{"formula": "aqueous cleavage of the Si-O bond of Si(C2H5)(OH)2-OSiH3 (a cluster model of a low-k film or a silane's monolayer) by F⁻", "case": "3 further explicit waters, etchant at 1 mol/L, associative path", "xc": "LC-ωPBE-D3(BJ)/SMD//B3LYP-D4", "remark": "this method missed its lab check", "Gibbs free energy barrier at 25 °C (largest rise from the reactants or any preceding minimum) [kJ mol⁻¹]": 78.8, "decadic logarithm of the Eyring–Polanyi rate per bond in s⁻¹ at 25 °C with etchant at 1 mol dm⁻³": -1.0}
{"formula": "4H-SiC", "case": "O substitutional on C neighboring an O substitutional on C, 4H polytype, charge +1, spin 1/2, on the hexagonal site of C and the hexagonal site of C, about C1 symmetry, nucleus: Si with 3 C at 1.86 to 1.93 Å and 1 Si at 2.36 Å, 3.25 Å from the atom with the most spin", "xc": "PBEsol on HSE06 geometries", "remark": "this charge is never the stable one", "site spin magnetisation (Voronoi-cell integration) [electrons]": 0.045}
{"formula": "bare RuAl(110) surface", "case": "C atom (in C14H17Ru; bonded to 3 H and C; one of 2 alike) of reacted Ru(EtCp)2 (split into C14H17Ru (on Al and Ru) and H (on Ru)), coverage 1.00 per nm²", "xc": "PBEsol ΔSCF on r²SCAN+rVV10 geometries", "remark": "not checked against measurements; other products may be lower; the hole is probably overscreened in this small cell", "core-level C 1s binding-energy shift (relative to C bonded to 3 H and C in gaseous Ru(EtCp)2, after adding the adsorbate-free surface's work function) [eV]": -0.38}
{"formula": "the gas-phase reaction MoOF4 + SiH(NH2)3 → MoH(O)F3 + SiF(NH2)3", "case": "second reactant: a molecular model of a hydride on nitride; surface modeled: silicon nitride", "xc": "transition-state theory with Eckart tunneling on r²SCAN-D4//ωB97X-D3(BJ)", "remark": "not checked against measurements; another of the model's groups binds in the highest saddle, which may lie too low", "log₁₀ of the rate coefficient in cm³ molecule⁻¹ s⁻¹ at 100 °C in the high-pressure limit": -18.5, "log₁₀ of the rate coefficient in cm³ molecule⁻¹ s⁻¹ at 200 °C in the high-pressure limit": -18.0, "log₁₀ of the rate coefficient in cm³ molecule⁻¹ s⁻¹ at 300 °C in the high-pressure limit": -17.7, "log₁₀ of the rate coefficient in cm³ molecule⁻¹ s⁻¹ at 400 °C in the high-pressure limit": -17.5}
{"formula": "the aqueous equilibrium [SiO(OH)3]⁻ + C2H5NO2 ⇌ [Si(C2H4NO2)(OH)4]⁻", "case": "ligand, in any protonation state: glycinate", "xc": "ωB97M-V/C-PCM//B3LYP-D4 with no outer waters", "remark": "not checked against measurements, and ωB97M-V/SMD's mean absolute error on binding constants is 8.1 log units", "log_10 K (25 °C)": 3.3}
{"formula": "OH-terminated m-HfO2(-111) (terminal OH: 2.3 nm⁻², bridging OH: 2.3 nm⁻²)", "case": "C atom (bonded to H and 2 N) of intact adsorbed imidazole, coverage 0.76 per nm²", "xc": "r²SCAN+rVV10", "internuclear distance of the carbon-hydrogen bond [Å]": 1.08, "minimum C–N bond length [Å]": 1.32, "maximum bond distance r_max(C–N) [Å]": 1.34, "vertical distance above the highest heavy atom of the adsorbate-free surface [Å]": 1.2}
{"formula": "amorphous SiO2 surface bearing 4.1 OH groups per nm²", "case": "reaction O-H* + RuO4 → O-RuO3(OH)* at a full inhibitor layer of pivalic acid (bound by tBuCOOH + OH* → C5H9O2* + H2O; 2.8 per nm²), 1.45 nm² cell, gas at 10 Pa", "xc": "transition-state theory on r²SCAN+rVV10", "remark": "not checked against measurements; one patch of a glass that a learned potential made; the slab has a lower form; with estimated vibrations", "base-10 logarithm of the Arrhenius A factor for reaction from the adsorbed precursor state in s⁻¹ at 250 °C": 11.2, "log10 of the first-order rate constant for reaction of the adsorbed species, in s⁻¹, at 250 °C": -2.3}
{"formula": "HfO2 on InAs(001) with In termination", "case": "Hf atom (bonded to 5 O at 2.00 to 2.11 Å and 1 H at 2.13 Å; 1.9 Å into the amorphous HfO2 from the interface) in a stack", "xc": "HSE06", "remark": "one small model of the interface", "ground-state IAO charge of Hf [e]": 1.51}
{"formula": "the gas-phase reaction RuCp2 + C6H5OH → Ru(OC6H5)Cp + CpH", "case": "second reactant: a molecular model of a phenolic hydroxyl; surface modeled: an oxidised carbon mask, or a resist", "xc": "PW6B95-D3(BJ)//ωB97X-D3(BJ)", "remark": "not checked against measurements; the new group bends back onto the metal, which a surface may not allow", "Δ_rH(298 K) [kJ mol⁻¹]": 230.9}
{"formula": "gas-phase dissociative ionization e⁻ + Si(NMe2)2(OMe) → Si(NMe2)(OMe)⁺ + NMe2 + 2 e⁻", "xc": "r²SCAN-D4//ωB97X-D3(BJ)", "remark": "not checked against measurements", "thermochemical threshold E_th(0 K) [eV]": 9.70}
{"formula": "amorphous InGaO_x (In/Ga = 1/5)", "case": "Ga atom (with a share of the trapped electrons; neighbours O at 1.88, 1.91 and 2.07 Å; nearest metal In at 2.81 Å; 1.28 Å from the defect) at an O vacancy (charge 0; the missing O was bonded to 1 In and 3 Ga; nearest metals Ga at 1.3 Å, In at 2.2 Å, Ga at 2.4 Å, Ga at 3.0 Å and In at 3.5 Å)", "xc": "r²SCAN ΔSCF", "remark": "not checked against measurements; a learned potential made the glass", "ΔBE(Ga 2p) relative to the Ga mean in the defect-free film [eV]": -0.49}
{"formula": "reaction Ta((CH3)3CN)(NH2)* → Ta((CH3)3CNH)(NH)* on N-terminated ε-TaN(10-11)", "xc": "RPBE//rev-vdW-DF2", "activation barrier relative to the adsorbed reactant [eV]": 2.11}
{"formula": "rutile TiO2 with 1 Ge for Ti in 16 formula units", "case": "stress-free", "xc": "r²SCAN+rVV10", "remark": "not checked against measurements", "total energy minus that of 0.937 rutile TiO2 and 0.063 rutile GeO2 combined [meV per formula unit]": 11.7}
{"formula": "cubic Al", "sg": "No. 225", "case": "Al di-vacancy", "xc": "RPBE + transition-state theory with r²SCAN vibrations", "remark": "the same calculation in r2SCAN missed its lab check on diffusion in compounds, but not in pure metals", "log₁₀ of the defect's own diffusivity (cm²/s, not multiplied by defect concentration) at 300 °C": -5.7}
{"formula": "Ni2Ge", "sg": "Pnma", "case": "r2SCAN structure, axes b < a < c", "xc": "PBEsol + Boltzmann transport with a constant relaxation time", "remark": "the same calculation in r2SCAN missed its lab check on Hall coefficients for a constant mean free path; the mean Hall coefficient's sign depends on the scattering that is assumed", "295 K ordinary Hall coeff. (low field, B along a, − for electrons, + for holes) [×10⁻¹⁰ m³/C]": 0.905, "low-field Hall coefficient R_0 for H ∥ b at T = 295 K [×10⁻¹⁰ m³/C]": -2.61, "ordinary weak-field Hall coefficient at 295 K with the field along the c axis (negative for electron-like carriers) [×10⁻¹⁰ m³/C]": 2.78, "295 K ordinary Hall coeff. (low field, avg. over directions, − for electrons, + for holes) [×10⁻¹⁰ m³/C]": 0.357}
{"formula": "orthorhombic Hf0.5Zr0.5O2 capacitor with TiN(111) electrodes and an excess of 5.6 oxygen atoms per nm²", "case": "interstitial C (1.4 Å outside the electrode's outer plane that the polarization points towards; nearest its centre are C at 0.0 Å, Ti at 2.1 Å and Hf at 2.1 Å) in a stack", "xc": "PBEsol on r²SCAN geometries", "remark": "atoms' shifts narrowly missed their lab check; one small model of the interface; the oxide has a head-to-head domain wall; includes a wider rearrangement of the stack", "defect-induced initial-state Ti 2p core-level shift for one atom 2.1 Å from the defect center [eV]": -0.28, "defect-induced initial-state Hf 4f core-level shift for one atom 2.1 Å from the defect center [eV]": -0.82, "change in Ti 2p binding energy on introducing the defect (initial-state model, 2-atom average at 2.2 Å from the defect centre) [eV]": -0.04, "defect-induced initial-state Hf 4f core-level shift for one atom 2.2 Å from the defect center [eV]": -0.34, "defect-induced O 1s core-level binding energy shift (initial-state approximation, single atom at 2.9 Å from the defect centre, lower-valued of 2 groups there) [eV]": -0.33, "defect-induced O 1s XPS binding energy shift in the initial-state approximation for the one atom of the higher-valued of 2 types located 2.9 Å from the center of the defect [eV]": -0.08}
{"formula": "the gas-phase dissociation WSCl⁻ → WS + Cl⁻", "xc": "ωB97M-V//ωB97X-D3(BJ)", "remark": "not checked against measurements; a ground state's spin is unsure", "energy of dissociation at 0 K [eV]": 3.31}
{"formula": "gas-phase electron-impact ion-pair formation S2F10 + e⁻ → SF5⁺ + SF5⁻ + e⁻", "case": "parent molecule: disulfur decafluoride", "xc": "PBE0-D3(BJ)//ωB97X-D3(BJ)", "remark": "not checked against measurements", "thermochemical threshold E_th(0 K) [eV]": 7.26}
{"formula": "one H2O molecule on free-standing graphene with a six-atom hole (one ring) whose 6 rim atoms each carry one H", "xc": "transition-state theory on rev-vdW-DF2 on r²SCAN+rVV10 geometries", "remark": "not checked against measurements; rough, by a factor of ten or more; no tunnelling", "log10 of the crossing frequency in s⁻¹ through a single pore from the gas at 1 bar, 25 °C": -13.8, "log10 of the crossing frequency in s⁻¹ through a single pore from the gas at 1 bar, 400 °C": -3.4}
{"formula": "perovskite CaTiO3 with 1 La for Ca and 1 Al for Ti in 8 formula units", "case": "one quasi-random cell, stress-free, space group P1, pseudocubic axes a ≤ b ≤ c", "xc": "PBEsol on r²SCAN+rVV10 geometries", "remark": "this method missed its lab check", "a-axis high-frequency permittivity ε_∞": 5.95, "high-frequency dielectric constant along b": 6.00, "ε^∞_cc": 5.96}
{"formula": "gas-phase DEA channel InF3(py) + e⁻ → F⁻ + InF2(py)", "case": "py: pyridine", "xc": "ωB97M-V//ωB97X-D3(BJ)", "remark": "not checked against measurements", "thermochemical threshold E_th(0 K) [eV]": 1.49}
{"formula": "Hf-site co-substituted SrHfO3 perovskite (1 Sc + 1 Ta, 8-f.u. cell)", "case": "lowest arrangement found, stress-free, space group P-1", "xc": "PBEsol", "remark": "not checked against measurements", "lowest zone-centre optical mode frequency (40-atom cell, LO–TO splitting neglected) [cm^-1]": 67, "highest zone-centre optical phonon frequency in the 40-atom cell without LO-TO splitting [cm^-1]": 816}
{"formula": "monoclinic ZrO2", "case": "As substitutional on Zr, charge -1, atom: O with 3 Zr at 2.09 to 2.15 Å and 1 As at 2.64 Å, 2.6 Å from the defect", "xc": "r²SCAN", "ground-state Bader charge of O [e]": -1.30, "Bader charge difference Δq of O (defective minus pristine crystal) [e]": 0.06}
{"formula": "gas-phase dissociation SnMe3(GeH3)⁻ → SnMe3 + GeH3⁻", "xc": "ωB97M-V//ωB97X-D3(BJ)", "remark": "not checked against measurements; the ion is at best metastable", "energy of dissociation at 0 K [eV]": 1.00}
{"formula": "gas-phase reaction HfI4 + HCl → HfClI3 + HI", "xc": "PBE0-D3(BJ)//ωB97X-D3(BJ)", "remark": "the same calculation in ωB97M-V missed its lab check on transition metals' reaction enthalpies", "Δ_rH(298 K) [kJ mol⁻¹]": -12.2}
{"formula": "S_Mo substitutional defect at the coincidence-site interface of tetragonal-phase MoSi2(110) and Ti-terminated TiN(111)", "case": "one solute atom per 0.71 nm², matched at 4:9 surface cells, rotated by 0.1°, TiN strained by 0.9% and 0.6%", "xc": "PBEsol", "remark": "the same calculation in r2SCAN missed its lab check; an idealized interface, with no sites tried inside the TiN; the conductor would break within itself first", "Rice-Wang ΔW_sep per solute, solute retained on the cleaved TiN surface (< 0 embrittling) [eV]": -3.83}
{"formula": "a-In–Ga–Zn–O with cation ratio In:Ga:Zn = 2:1:1", "case": "Zn atom (neighbours O at 1.92, 1.94, 1.96 and 2.12 Å; H at 1.73 Å; nearest metal In at 2.93 Å; 1.73 Å from the defect) at interstitial H (charge 0; as H on metal; nearest metals Zn at 1.7 Å, In at 2.5 Å, Ga at 2.6 Å, In at 2.7 Å and In at 2.7 Å)", "xc": "r²SCAN", "remark": "a learned potential made the glass; this form is never the stable one in HSE06", "local s spin magnetization inside the PAW sphere [electrons]": -0.016, "spin-up minus spin-down p occupancy of the atom's PAW sphere [electrons]": -0.009, "atomic d spin population ρ_d within the PAW radius [electrons]": 0.107}
{"formula": "gas-phase dissociative electron attachment e⁻ + ZrCpH2 → ZrCpH⁻ + H", "xc": "ωB97M-V//ωB97X-D3(BJ)", "remark": "not checked against measurements; a ground state's spin is unsure", "thermochemical threshold E_th(0 K) [eV]": 2.59}
{"formula": "(110) surface of tungsten carrying 3.5 F per nm² on the terrace", "case": "etch step *WF + *F → WF2(g) (the W is an adatom, and takes F from the terrace), 1.13 nm² cell", "xc": "r²SCAN+rVV10", "ZPE correction to E_a [eV]": -0.01}
{"formula": "amorphous InZnO_x (In/Zn = 5/1)", "case": "Zn atom (neighbours O at 1.90, 2.00, 2.07 and 2.07 Å; nearest metal In at 2.87 Å; 2.81 Å from the defect) at interstitial H (charge 0; as H on metal; nearest metals Zn at 1.9 Å, Zn at 2.8 Å, Zn at 3.0 Å, In at 3.0 Å and In at 3.1 Å)", "xc": "HSE06 on r²SCAN geometries", "remark": "a learned potential made the glass; the isotropic part lacks core polarization; this form is never the stable one in HSE06", "a_iso(⁶⁷Zn) [MHz]": -6.6, "principal ⁶⁷Zn HFCC (smallest in magnitude) [MHz]": -6.4, "⁶⁷Zn hyperfine tensor eigenvalue of second-largest magnitude [MHz]": -6.7, "⁶⁷Zn hyperfine principal value (largest in magnitude) [MHz]": -6.8}
{"formula": "step H2* + Cl* → HCl* + H* on Ru(0001) with a preadsorbed Cl coverage of 6.9 nm⁻²", "case": "1.02 nm² cell", "xc": "optB88-vdW//rev-vdW-DF2", "remark": "the same calculation in rev-vdW-DF2 missed its lab check on clean surfaces' barriers; it binds differently on the clean surface; the clean surface's value is doubtful", "TS energy shift, covered minus clean surface, gas-referenced [eV]": 1.13}
{"formula": "gaseous AcOMe", "case": "name: methyl acetate", "xc": "CCSD(T)//ωB97X-D3(BJ)", "remark": "not checked against measurements; the ion is at best metastable", "adiabatic EA with the anion optimized to a complex of weakly interacting fragments [eV]": -0.30, "VDE of the anionic complex of weakly interacting fragments [eV]": 3.89}